{"compound": "amorphous InGaZnO4", "system": "metal with a share of the trapped electrons at interstitial H (charge -1; with two electrons trapped on metals)", "method": "LAK ΔSCF on r²SCAN geometries", "remark": "not checked against measurements; a learned potential made the glass; without the cell's charged background, about 0.2 eV higher per unit of positive charge; some sites may ionize in a larger cell; some sites include a lasting rearrangement of the glass; most sites are probably less stable than at charge +1", "mean shift in Ga 2p core-electron binding energy (ΔCEBE) across 18 sites where the atom is gallium, measured from that element's average in the defect-free film [eV]": -0.58, "ΔEB(Ga 2p) relative to the Ga average in the defect-free film (minimum of 18 Ga sites) [eV]": -1.13, "ΔBE(Ga 2p) relative to the Ga mean in the defect-free film (max of 18 Ga sites) [eV]": -0.14}